First-principles data

Formula & Symmetry & System & Theory & Remark & Result \\
\hline
alpha-gallium sesquioxide & R$\bar{3}$c & interstitial Si atom ($\mathrm{Si_{i}}$), charge +4, no free-carrier scattering, 1e20 defects/cm³, averaged over directions & HSE06 (partly with r2SCAN force constants) + T-matrix and Boltzmann transport & the same calculation in r2SCAN missed its lab check on dopants that give free carriers; the defect's scattering is probably a little low & lattice thermal conductivity at 300 K (free paths limited by boundaries to 20 nm) 4.52 W/(m K); lattice thermal conductivity at 300 K (free paths limited by boundaries to 100 nm) 6.27 W/(m K); lattice thermal conductivity at 300 K (free paths limited by boundaries to 1000 nm) 8.81 W/(m K) \\
baddeleyite-type hafnium(IV) oxide & - & Mg-for-Hf substitution (MgHf), charge +1, 1 unpaired electron, no free-carrier scattering, 1e20 defects/cm³, axes a < b < c & PBEsol (partly with r2SCAN force constants) + T-matrix and Boltzmann transport & the same calculation in r2SCAN missed its lab check on dopants that give free carriers; the defect's scattering is probably a little low; leaves out scattering by the defect's spin or reorientation; the host's anharmonic force constants fit less well than usual; rough, as a distortion around the defect is nearly unstable & lattice thermal conductivity at 300 K (along a) 8.21 W/(m K); lattice thermal conductivity at 300 K (along b) 8.66 W/(m K); lattice thermal conductivity at 300 K (perpendicular to a and b) 7.25 W/(m K) \\
β-trisilicon tetranitride & - & P-for-N substitution (PN), 6h N site, charge -2, P relaxed off the site, no free-carrier scattering, averaged over directions & r2SCAN + T-matrix and Boltzmann transport & this method missed its lab check on dopants that give free carriers; the defect's scattering is probably a little low; this method makes the pure crystal's conductivity far too high & lattice thermal conductivity at 300 K (1e17 defects/cm³) 204 W/(m K); lattice thermal conductivity at 300 K (1e18 defects/cm³) 198 W/(m K); lattice thermal conductivity at 300 K (1e19 defects/cm³) 161 W/(m K); lattice thermal conductivity at 300 K (1e20 defects/cm³) 81.1 W/(m K); lattice thermal conductivity at 300 K (1e21 defects/cm³) 33.5 W/(m K) \\
4H-carborundum & - & La-for-C substitution (LaC), 4H polytype, hexagonal (h) C site, charge +3, La relaxed off the site, no free-carrier scattering, 1e20 defects/cm³, averaged over directions & HSE06 (partly with r2SCAN force constants) + T-matrix and Boltzmann transport & the same calculation in r2SCAN missed its lab check on dopants that give free carriers; the defect's scattering is probably a little low; from a small supercell, whose images affect the defect strongly & lattice thermal conductivity at 300 K (free paths limited by boundaries to 20 nm) 20.9 W/(m K); lattice thermal conductivity at 300 K (free paths limited by boundaries to 100 nm) 37.3 W/(m K); lattice thermal conductivity at 300 K (free paths limited by boundaries to 1000 nm) 52.4 W/(m K) \\
wurtzite gallium mononitride & - & B-for-N substitution (BN), charge -1, 1 unpaired electron, no free-carrier scattering, 1e20 defects/cm³, averaged over directions & HSE06 (partly with r2SCAN force constants) + T-matrix and Boltzmann transport & the same calculation in r2SCAN missed its lab check on dopants that give free carriers; leaves out scattering by the defect's spin or reorientation; the change in the bonds probably reaches beyond the atoms calculated; from a small supercell, whose images affect the defect strongly & lattice thermal conductivity at 300 K (with only the defect's mass change) 238 W/(m K) \\
wurtzite ZnO & P63mc & Cr on Zn's site, charge +2, 2 unpaired electrons, no free-carrier scattering, 1e20 defects/cm³, averaged over directions & HSE06 (partly with r2SCAN force constants) + T-matrix and Boltzmann transport & the same calculation in r2SCAN missed its lab check on dopants that give free carriers; leaves out scattering by the defect's spin or reorientation & lattice thermal conductivity at 300 K (with only the defect's mass change) 53.4 W/(m K) \\
ZB InAs & - & Br on As's site, charge +2, no free-carrier scattering, 1e20 defects/cm³ & r2SCAN + T-matrix and Boltzmann transport & this method missed its lab check on dopants that give free carriers; the defect's scattering is probably a little low; the host's gap nearly or wholly closes in this functional & lattice thermal conductivity at 300 K (free paths limited by boundaries to 20 nm) 2.60 W/(m K); lattice thermal conductivity at 300 K (free paths limited by boundaries to 100 nm) 4.76 W/(m K); lattice thermal conductivity at 300 K (free paths limited by boundaries to 1000 nm) 8.31 W/(m K) \\